Compound	System	Theory	Remark	Result
a regular C-C bond near the interface of SiO2 on the polar faces of 4H-SiC (model 4)	1.1 Å into the 4H-SiC from interface 1, the Si face, (0001), of 4H-SiC against SiO2, total charge 0, reaction: C-C + H2S → C-SH + H-C	RPBE	one path at one site in one model; an end point may not be fully relaxed; more than one step, with one saddle converged; not checked against measurements	forward reaction barrier 2.93 eV
bare Pt(111)	surface Pt atom (bonded to 9 Pt, and to C of the adsorbate; 0.2 Å above the adsorbate-free surface's top heavy atom; one of 2 alike) beside intact adsorbed C2H4, coverage 0.94 per nm²	r2SCAN ΔSCF on r2SCAN+rVV10 geometries	-	BE(Pt 4f7/2) relative to the Fermi edge with single-line experimental calibration 71.42 eV; E_B(Pt 4f7/2) − E_B(substrate Pt 4f7/2) 0.35 eV; initial-state component of the Pt 4f7/2 binding energy shift with respect to the substrate line -0.07 eV; Pt 4f7/2 final-state shift vs. the substrate line 0.42 eV
4-layer GaS with AbbA CaaC AccA CbbC stacking	stacking listed bottom to top, anions in uppercase	LDA	not checked against measurements	valence band edge referenced to the upper vacuum level -5.831 eV; E_CBM w.r.t. the vacuum above the top surface -4.224 eV
amorphous In-Zn mixed oxide with a molar In-to-Zn ratio of 1:1	Zn atom (bonded to 4 O at 1.95 to 1.99 Å), pristine structure from quench run 5	r2SCAN with semicore states	such values missed their lab check; a learned potential made the glass	⁶⁷Zn NQCC (C_Q) 13.3 MHz